DFT results

r²SCAN+SOC predicts that PdPtAuZn [I4/mmm] has a density of states within about 0.2 eV of the Fermi level of 0.341 states/eV per atom. PET-OMat-S (machine-learned potential) predicts that Ti3MoAl8 [Cm] has a volume of 16 Å³/atom. GGA-PBEsol predicts that CuGaBr4 [I-4] has an energy of formation of -0.8 eV/atom. SevenNet-l3i5 (machine-learned potential) gives Sn6Ge5Si [P3m1] (biaxially strained by -0.8% in the (0001) plane) a volume of 29 Å³/atom. r²SCAN-L predicts that Hf4CuAl [P4/mmm] (using the Ti4CuAl cell parameters) has a density of states within about 0.2 eV of the Fermi level of 0.704 states/eV per atom. HSE predicts that InGa2Al3As6 [P3m1] ([11-20] axis strained uniaxially by +1.6%) has a mean electron mass of 0.17 m_e. r²SCAN gives PbHg4S3Se2 [C2/m] (on the lattice of PbCd4S3Se2) a mean distance to the nearest neighbour of 2.772 Å and a mean distance from the Hg site to its 6 nearest neighbours of 2.809 Å. GW (G0W0 from HSE06) predicts that GeCl3 [R-3] (at 1 gigapascals) has a theoretical smallest direct gap of 6.928 eV and a median energy of the optical transitions of 12.28 eV. SevenNet-0 (machine-learned potential) predicts that Sc4Ag2AuAl [R-3m] has an energy of formation of -0.5 eV/atom. DD-RSH-CAM predicts that K2BaMnV2O8 [P-3m1] has a net moment of 0.4 μB/atom. HISS+SOC predicts that fluorite-type PtSn2 [Fm-3m] (+1.5% biaxial strain in the (111) plane) has a theoretical band gap of 0.0 eV. GGA-PBEsol gives Sn2Ta2O7 [C2/m] (under biaxial strain of +3% in the (001) plane, other dimensions fixed) a mean electron mass of 1.04 m_e. r²SCAN gives Pd5In [Cmmm] (applied [010]–[100] shear of +2.4%) a mean distance to the nearest neighbour of 2.747 Å, a shortest distance from Pd to its first shell of neighbours of 2.735 Å and a longest distance from Pd to its first shell of neighbours of 2.835 Å. vdW-DF2 gives SrCaMg4Al4N8 [P1] (biaxially strained by +2.25% in the (001) plane) an energy relative to the unstrained cell of 9.496 meV/atom and a mean in-plane stress, positive in tension of 5.223 GPa. GGA-PBEsol predicts that HoAs2O4I [P4/mmm] has a volume of 15 Å³/atom. HSE gives Sc2CO [R-3m] a theoretical smallest direct gap of 1.330 eV. vdW-DF2 predicts that MnCo8 [I4/mmm] has a density of states within about 0.2 eV of the Fermi level of 1.272 states/eV per atom, a spin polarisation near the Fermi level of -44.14 % and a largest spin moment on one atom of 2.856 μB. rVV10 predicts that a 2D slab of C3NH5Br (remark: doubtful) has a mean electron mass of 7.08 m_e. GGA-PBEsol predicts that Co5PtAl6 [Cmmm] has an energy of formation of -0.7 eV/atom. vdW-DF2 predicts that VTe2 [P-6m2] (no spin) (remark: doubtful: it includes the strain energy of another functional's geometry) has an energy relative to the ferromagnetic start of 235.4 meV per V atom. GGA-PBEsol predicts that AgSn2Sb [P2/m] (P2/m-ordered, unlike-pair fraction 67%) (remark: doubtful) has a density of states within about 0.4 eV of the Fermi level of 0.527 states/eV per atom and an energy relative to the R-3m order of 69.10 meV/atom. r²SCAN predicts that Zr4CrCN4 [I4mm] has a density of states within about 0.2 eV of the Fermi level of 0.263 states/eV per atom, a spin polarisation near the Fermi level of 8.48 % and a largest spin moment on one atom of 3.143 μB. r²SCAN gives Mg2SnSiAs4 [I-4] (under biaxial strain of +2% in the (100) plane, other dimensions fixed) an onset of strong absorption (10 per μm) of 2.043 eV, a reflectance at 589 nm of 38.90 %, a refractive index at 589 nm of 4.212, an extinction coefficient at 589 nm of 0.639, a refractive index at 193 nm of 1.466 and an extinction coefficient at 193 nm of 2.280. PET-OMAD-S (machine-learned potential) predicts that ZrTaAl [P63/mmc] has a volume of 18 Å³/atom. PET-OMat-S (machine-learned potential) gives Ba3Sn2Ge2 [Immm] a volume of 35 Å³/atom. r²SCAN predicts that cubic double perovskite Ba2UZnO6 (biaxially strained by +4.5% in the (001) plane) has a volume of 16 Å³/atom. HSE predicts that SnSbSe2 [P21/m] (under biaxial strain of -1.5% in the (001) plane, other dimensions fixed) has a density of states within about 0.2 eV of the Fermi level of 0.158 states/eV per atom. HSE gives Sr4Pd8Bi3Sb [Fmm2] (-3% biaxial strain in the (010) plane) a volume of 24 Å³/atom. r²SCAN+D3(BJ) predicts that C4H7I2NS2 [Cc] (at 10 GPa) has a longest distance from I to its first shell of neighbours of 2.890 Å and a change in volume of -27.26 %. HSE predicts that Sn2C3Si3 [Amm2] has a theoretical band gap of 0.0 eV. MS-B86bl gives FeCo3Ni4 [Immm] (on the lattice of FePt3Ni4) a density of states within about 0.2 eV of the Fermi level of 0.880 states/eV per atom, a spin polarisation near the Fermi level of -61.24 % and a largest spin moment on one atom of 3.070 μB. DD-r²SCANH gives BaSrSe2O8 [P-3m1] (using the BaSrS2O8 cell parameters) a theoretical smallest direct gap of 8.221 eV.